DyZnGa [P63/mmc], (0001) surface by r²SCAN → surface energy 1.42 J/m²
L12 PtCo₃(211) surface by r²SCAN → surface energy 2.34 J/m²